Calculations on SnSi2 (I4/mmm) with optB88-vdW (remark: doubtful: it relaxed to a cell whose proportions differ from the given one's by over 8%) yield a density of states within about 0.2 eV of the Fermi energy of 0.457 states/eV per atom, an average Fermi velocity of 10.15 10⁵ m/s and a total energy with respect to the I41/amd structure of 65.10 meV atom⁻¹. With DFT (PBEsol), we obtain for orthorhombic CoPdNi2 intermetallic (Pmm2, orthorhombic) (-1.2% biaxial strain in the (010) plane) a density of states within about 0.2 eV of the Fermi energy of 1.396 states/eV per atom, an average Fermi velocity of 2.210 10⁵ m/s, a spin polarisation near the Fermi level of -78.27 %, a largest local spin magnetic moment μ_spin of 1.783 μB, a strain energy Es of 4.179 meV atom⁻¹ and a mean in-plane stress (negative in compression) of -4.955 GPa.